HSE06+D3(BJ) run on In3GaSe4 [#8], 2D form, 2 layers (remark: doubtful) finished: ionisation energy = 5.98 eV
HSE06+D3 run on In5Ga3Te2Se6 [#8], 2D form, 1 layer finished: cleaving energy = 0.18 J m⁻²